Simulation summary

Within r2SCAN+rVV10//rev-vdW-DF2, the splitting of an adsorbed H<sub>2</sub> molecule into 2 H adatoms on Cl-precovered Ir(111), Cl coverage 7.8 nm⁻² (1.03 nm² cell) (remark: the same calculation in rev-vdW-DF2 missed its lab check on clean surfaces' barriers; the search may have missed a lower arrangement of the layer; no saddle was found on the path; it binds differently on the clean surface; the clean surface's value is doubtful) is found to have a change in energy of the proposed path's highest point on going from the clean to the covered surface, both measured from the gas of -0.15 eV.
the reaction Co(CH2CHCH2)(CO)3* → Co(CH2CHCH2)(CO)2* + CO* on Si-terminated CoSi2(111) precovered with 6.1 I per nm² (1.49 nm² cell) was studied in RPBE//rev-vdW-DF2 (remark: the barrier may be far too high, as the path may not begin at the reactant's lowest pose; the layer rearranges into a higher form than its reference, and a lower one may exist; the search may have missed a lower arrangement of the layer; no saddle was found on the path; it binds differently on the clean surface), where its change in energy of the proposed path's highest point on going from the clean to the covered surface, both measured from the gas equals 0.97 eV.